Simulation summary

Sr$_2$CuSi (space group Amm2) by rev-vdW-DF2 => theoretical band gap 0.0 eV